Calculated properties

Compound; Case; Method; Remark; Desorption energy [eV]
otherwise H-covered 3C-SiC(001)-2×1; reaction SiH3* → SiH3(g) (desorption of a radical) at a surface Si atom, H on an adjacent Si, 1.52 nm² surface cell; HSE06-D3(BJ)//r2SCAN+rVV10; not checked against measurements; 3.30
otherwise clean (110)-oriented GaSb surface; reaction In(CH3)2* → InCH3* + CH3(g) (desorption of a radical) at a surface Sb atom, slab model with a 1.58 nm² lateral cell; r2SCAN+rVV10; not checked against measurements; 2.00
otherwise clean GaAs(001) with the c(4×4)α reconstruction; reaction C2H5* → C2H5(g) (desorption of a radical) at a surface Ga atom, a neighbouring As bears nothing, the dimer is the middle one of its block, 1.28 nm² cell; HSE06-D3(BJ)//r2SCAN+rVV10; "not checked against measurements; its electronic state is in doubt"; 1.68
otherwise bare β2(2×4)-reconstructed InAs(001) surface; reaction Cl* → Cl(g) (desorption of a radical) at a surface In atom at the trench's edge, adjacent to a bare arsenic site, in-plane cell area 2.96 nm²; r2SCAN+rVV10; not checked against measurements; 2.81